Calculated properties

A Sc substitutional on Hf neighboring interstitial Cu in monoclinic hafnium(IV) oxide (P2_1/c) (charge -1, spin 1/2, about C1 symmetry) was studied in r2SCAN on HSE06 geometries (remark: this charge is never the stable one), where its summed spin population Σρ(Cu) equals 0.26 electrons, its summed spin population Σρ(Hf) equals 0.37 electrons, its summed spin population Σρ(O) equals 0.36 electrons and its summed spin population Σρ(Sc) equals 0.01 electrons.